Compound  Symmetry  Case  lab value  Functional  Result
TaVZr2Se8  P-1, No. 2  -  -  r2SCAN+rVV10  crystal density 6.058 g/cm^3; average nearest-neighbor distance 2.595 Å; lattice parameter a 7.134 Å; b-axis lattice constant 7.188 Å; c-axis lattice parameter 7.323 Å; mean Zr-site bond distance (CN = 6) 2.672 Å
CO2  P42/mnm  started as P41212  CO2 (solid, Pa-3): density 1.563 g/cm³ (dry ice)  HSE06+D3  crystal density 1.607 g/cm^3; average nearest-neighbor distance 1.162 Å; c-axis lattice parameter 4.818 Å; minimum nearest-neighbour distance for C 1.162 Å